Calculated properties

Crystal  System  Functional  Remark  Result
amorphous InGaZnO_x (In/Ga/Zn molar ratio 4/2/3)  O atom (neighbours Zn at 1.86 Å (which has 4 O), Zn at 1.94 Å (4 O), In at 2.06 Å (4 O)), defect-free, quenched sample 3, 1 eV broadening, energy scale calibrated to ZnO's measured peak  r2SCAN with half a core hole  such values missed their lab check; a learned potential made the glass  E<sub>onset</sub> (O K-edge, σ = 0.25 Mb) 531.42 eV; intensity-weighted mean energy of the O K-edge absorption (528–548 eV) 538.68 eV; E<sub>peak</sub> (O K-edge XAS, peak 1 of 3) 534.1 eV; O K-edge photoabsorption peak location (no. 2 of 3) 536.9 eV; energy of the 3rd of 3 peaks in the O K-edge XAS spectrum 544.6 eV
InGaZnO<sub>4</sub> with an amorphous structure  O atom (of a hydroxyl; neighbours Ga at 1.86 Å (which has 4 O), Zn at 2.04 Å (4 O), Zn at 2.48 Å (5 O); H at 0.985 Å; 0.99 Å from the defect) at interstitial H (charge +1; as a hydroxyl; nearest metals Zn at 2.3 Å, Ga at 2.5 Å, Zn at 2.6 Å, Ga at 2.7 Å and Zn at 3.4 Å), 1 eV broadening, energy scale calibrated to ZnO's measured peak  LAK with a full core hole on r2SCAN geometries  such values missed their lab check; a learned potential made the glass  E<sub>onset</sub> (O K-edge, σ = 0.25 Mb) 533.95 eV; intensity-weighted mean energy of the O K-edge absorption (528–548 eV) 539.68 eV; E<sub>peak</sub> (O K-edge XAS, peak 1 of 2) 536.3 eV; O K-edge photoabsorption peak location (no. 2 of 2) 538.9 eV
amorphous InGaZnO_x (In/Ga/Zn molar ratio 1/1/4)  O atom (neighbours Zn at 1.93 Å (which has 4 O), Zn at 1.95 Å (4 O), Zn at 2.02 Å (4 O), Zn at 2.07 Å (4 O)), defect-free, quenched sample 2, rearranged to a lower form, 1 eV broadening, energy scale calibrated to ZnO's measured peak  r2SCAN with half a core hole  such values missed their lab check; a learned potential made the glass  E<sub>onset</sub> (O K-edge, σ = 0.25 Mb) 532.28 eV; intensity-weighted mean energy of the O K-edge absorption (528–548 eV) 538.94 eV; E<sub>peak</sub> (O K-edge XAS, peak 1 of 3) 534.3 eV; O K-edge photoabsorption peak location (no. 2 of 3) 536.4 eV; energy of the 3rd of 3 peaks in the O K-edge XAS spectrum 541.7 eV
amorphous In2O3  O atom (of a hydroxyl; neighbours In at 2.25 Å (which has 5 O), In at 2.30 Å (6 O), In at 2.35 Å (6 O); H at 0.996 Å; 1.0 Å from the defect) at interstitial H (charge +1; as a hydroxyl; nearest metals In at 2.6 Å, In at 2.6 Å, In at 2.9 Å, In at 3.0 Å and In at 3.2 Å), 1 eV broadening, energy scale calibrated to ZnO's measured peak  r2SCAN with a full core hole  such values missed their lab check; a learned potential made the glass  E<sub>onset</sub> (O K-edge, σ = 0.25 Mb) 533.18 eV; intensity-weighted mean energy of the O K-edge absorption (528–548 eV) 538.97 eV; E<sub>peak</sub> (O K-edge XAS, peak 1 of 3) 534.6 eV; O K-edge photoabsorption peak location (no. 2 of 3) 537.6 eV; energy of the 3rd of 3 peaks in the O K-edge XAS spectrum 539.5 eV
amorphous InGaZnO_x (In/Ga/Zn molar ratio 1/2/1)  O atom (neighbours Zn at 1.96 Å (which has 4 O), In at 2.10 Å (5 O), Ga at 2.14 Å (5 O), In at 2.16 Å (6 O)), defect-free, quenched sample 2, 1 eV broadening, energy scale calibrated to ZnO's measured peak  LAK with a full core hole on r2SCAN geometries  such values missed their lab check; a learned potential made the glass  E<sub>onset</sub> (O K-edge, σ = 0.25 Mb) 531.93 eV; intensity-weighted mean energy of the O K-edge absorption (528–548 eV) 538.34 eV; E<sub>peak</sub> (O K-edge XAS, peak 1 of 2) 534.8 eV; O K-edge photoabsorption peak location (no. 2 of 2) 538.8 eV
amorphous InGaZnO_x (In/Ga/Zn molar ratio 10/1/1)  O atom (neighbours In at 2.08 Å (which has 5 O), In at 2.19 Å (5 O), In at 2.21 Å (5 O), In at 2.27 Å (5 O)), defect-free, quenched sample 1, 1 eV broadening, energy scale calibrated to ZnO's measured peak  r2SCAN with half a core hole  such values missed their lab check; a learned potential made the glass  E<sub>onset</sub> (O K-edge, σ = 0.25 Mb) 531.22 eV; intensity-weighted mean energy of the O K-edge absorption (528–548 eV) 538.43 eV; E<sub>peak</sub> (O K-edge XAS, peak 1 of 2) 533.0 eV; O K-edge photoabsorption peak location (no. 2 of 2) 539.6 eV
amorphous In-Ga-Zn oxide (In:Ga:Zn = 5:1:3)  O atom (of a hydroxyl; neighbours Ga at 1.92 Å (which has 4 O), Zn at 2.04 Å (4 O), In at 2.47 Å (6 O); H at 1.002 Å; 1.0 Å from the defect) at interstitial H (charge +1; as a hydroxyl; nearest metals Zn at 2.2 Å, Ga at 2.4 Å, In at 2.5 Å, In at 2.8 Å and In at 2.9 Å), 1 eV broadening, energy scale calibrated to ZnO's measured peak  r2SCAN with half a core hole  such values missed their lab check; a learned potential made the glass  E<sub>onset</sub> (O K-edge, σ = 0.25 Mb) 533.97 eV; intensity-weighted mean energy of the O K-edge absorption (528–548 eV) 540.25 eV; energy of the absorption maximum in the single-peaked O K-edge spectrum 539.8 eV
amorphous In-Ga oxide (In:Ga = 1:1)  mean spectrum of 32 random O atoms, defect-free, 1 eV broadening, energy scale calibrated to ZnO's measured peak  r2SCAN with half a core hole  such values missed their lab check; a learned potential made the glass  E<sub>onset</sub> (O K-edge, σ = 0.25 Mb) 531.84 eV; intensity-weighted mean energy of the O K-edge absorption (528–548 eV) 538.83 eV; E<sub>peak</sub> (O K-edge XAS, peak 1 of 2) 535.0 eV; O K-edge photoabsorption peak location (no. 2 of 2) 538.1 eV
amorphous In-Zn oxide (In:Zn = 1:3)  O atom (neighbours Zn at 1.84 Å (which has 3 O), Zn at 2.01 Å (4 O), Zn at 2.08 Å (4 O), Zn at 2.35 Å (5 O); 3.54 Å from the defect) at an O vacancy (charge +2; the missing O was bonded to 1 In and 3 Zn; nearest metals In at 2.1 Å, Zn at 2.3 Å, Zn at 2.7 Å, Zn at 3.1 Å and Zn at 3.2 Å), 1 eV broadening, energy scale calibrated to ZnO's measured peak  LAK with a full core hole on r2SCAN geometries  such values missed their lab check; a learned potential made the glass  E<sub>onset</sub> (O K-edge, σ = 0.25 Mb) 531.08 eV; intensity-weighted mean energy of the O K-edge absorption (528–548 eV) 538.37 eV; E<sub>peak</sub> (O K-edge XAS, peak 1 of 4) 534.0 eV; O K-edge photoabsorption peak location (no. 2 of 4) 537.7 eV; energy of the 3rd of 4 peaks in the O K-edge XAS spectrum 541.4 eV; photon energy of the 4th of 4 absorption maxima at the oxygen K edge 545.2 eV
amorphous InGaZnO_x (In/Ga/Zn molar ratio 5/1/6)  O atom (neighbours In at 2.15 Å (which has 6 O), In at 2.17 Å (5 O), In at 2.22 Å (6 O), Zn at 2.34 Å (5 O)), defect-free, quenched sample 1, 1 eV broadening, energy scale calibrated to ZnO's measured peak  r2SCAN with a full core hole  such values missed their lab check; a learned potential made the glass  E<sub>onset</sub> (O K-edge, σ = 0.25 Mb) 531.15 eV; intensity-weighted mean energy of the O K-edge absorption (528–548 eV) 538.03 eV; E<sub>peak</sub> (O K-edge XAS, peak 1 of 3) 532.8 eV; O K-edge photoabsorption peak location (no. 2 of 3) 537.7 eV; energy of the 3rd of 3 peaks in the O K-edge XAS spectrum 539.8 eV
amorphous InGaZnO_x (In/Ga/Zn molar ratio 2/1/2)  O atom (of a hydroxyl; neighbours In at 2.21 Å (which has 6 O), In at 2.32 Å (6 O), In at 2.34 Å (5 O); H at 0.993 Å; 0.99 Å from the defect) at interstitial H (charge +1; as a hydroxyl; nearest metals In at 2.5 Å, Ga at 2.7 Å, In at 2.7 Å, In at 2.9 Å and Ga at 2.9 Å), 1 eV broadening, energy scale calibrated to ZnO's measured peak  LAK with a full core hole on r2SCAN geometries  such values missed their lab check; a learned potential made the glass  E<sub>onset</sub> (O K-edge, σ = 0.25 Mb) 533.35 eV; intensity-weighted mean energy of the O K-edge absorption (528–548 eV) 539.09 eV; E<sub>peak</sub> (O K-edge XAS, peak 1 of 2) 534.9 eV; O K-edge photoabsorption peak location (no. 2 of 2) 538.6 eV
amorphous InGaZnO_x (In/Ga/Zn molar ratio 3/1/2)  O atom (neighbours Zn at 1.95 Å (which has 4 O), In at 2.03 Å (5 O), In at 2.09 Å (5 O)), defect-free, quenched sample 4, rearranged to a lower form, 1 eV broadening, energy scale calibrated to ZnO's measured peak  LAK with a full core hole on r2SCAN geometries  such values missed their lab check; a learned potential made the glass  E<sub>onset</sub> (O K-edge, σ = 0.25 Mb) 531.09 eV; intensity-weighted mean energy of the O K-edge absorption (528–548 eV) 538.42 eV; E<sub>peak</sub> (O K-edge XAS, peak 1 of 4) 532.8 eV; O K-edge photoabsorption peak location (no. 2 of 4) 535.8 eV; energy of the 3rd of 4 peaks in the O K-edge XAS spectrum 544.7 eV; photon energy of the 4th of 4 absorption maxima at the oxygen K edge 546.9 eV
amorphous Ga2O3  O atom (neighbours Ga at 1.77 Å (which has 4 O), Ga at 1.80 Å (5 O)), defect-free, quenched sample 4, 1 eV broadening, energy scale calibrated to ZnO's measured peak  r2SCAN with a full core hole  such values missed their lab check; a learned potential made the glass  E<sub>onset</sub> (O K-edge, σ = 0.25 Mb) 531.93 eV; intensity-weighted mean energy of the O K-edge absorption (528–548 eV) 538.78 eV; E<sub>peak</sub> (O K-edge XAS, peak 1 of 3) 533.7 eV; O K-edge photoabsorption peak location (no. 2 of 3) 539.4 eV; energy of the 3rd of 3 peaks in the O K-edge XAS spectrum 544.2 eV
amorphous InGaZnO_x (In/Ga/Zn molar ratio 3/1/1)  O atom (neighbours In at 2.09 Å (which has 6 O), In at 2.14 Å (6 O), In at 2.18 Å (6 O), In at 2.48 Å (5 O)), defect-free, quenched sample 4, 1 eV broadening, energy scale calibrated to ZnO's measured peak  r2SCAN with a full core hole  such values missed their lab check; a learned potential made the glass  E<sub>onset</sub> (O K-edge, σ = 0.25 Mb) 531.41 eV; intensity-weighted mean energy of the O K-edge absorption (528–548 eV) 538.24 eV; E<sub>peak</sub> (O K-edge XAS, peak 1 of 2) 532.9 eV; O K-edge photoabsorption peak location (no. 2 of 2) 537.9 eV
amorphous InGaZnO_x (In/Ga/Zn molar ratio 2/1/1)  O atom (neighbours In at 2.08 Å (which has 5 O), In at 2.13 Å (6 O), In at 2.16 Å (5 O); 2.86 Å from the defect) at an O vacancy (charge 0; the missing O was bonded to 2 In and 2 Zn; nearest metals Zn at 1.6 Å, Zn at 1.9 Å, In at 2.1 Å, In at 2.5 Å and Ga at 3.4 Å), 1 eV broadening, energy scale calibrated to ZnO's measured peak  r2SCAN with half a core hole  such values missed their lab check; a learned potential made the glass  E<sub>onset</sub> (O K-edge, σ = 0.25 Mb) 530.99 eV; intensity-weighted mean energy of the O K-edge absorption (528–548 eV) 538.37 eV; E<sub>peak</sub> (O K-edge XAS, peak 1 of 3) 533.5 eV; O K-edge photoabsorption peak location (no. 2 of 3) 536.1 eV; energy of the 3rd of 3 peaks in the O K-edge XAS spectrum 540.0 eV
amorphous InGaZnO_x (In/Ga/Zn molar ratio 1/1/2)  O atom (of a hydroxyl; neighbours Ga at 1.87 Å (which has 4 O), Zn at 1.93 Å (4 O); H at 1.012 Å; 1.01 Å from the defect) at interstitial H (charge +1; as a hydroxyl; nearest metals Zn at 2.3 Å, Ga at 2.4 Å, Ga at 2.7 Å, Zn at 2.9 Å and Zn at 3.1 Å), 1 eV broadening, energy scale calibrated to ZnO's measured peak  r2SCAN with a full core hole  such values missed their lab check; a learned potential made the glass; includes a lasting rearrangement of the glass  E<sub>onset</sub> (O K-edge, σ = 0.25 Mb) 533.67 eV; intensity-weighted mean energy of the O K-edge absorption (528–548 eV) 539.68 eV; E<sub>peak</sub> (O K-edge XAS, peak 1 of 3) 535.8 eV; O K-edge photoabsorption peak location (no. 2 of 3) 538.6 eV; energy of the 3rd of 3 peaks in the O K-edge XAS spectrum 546.9 eV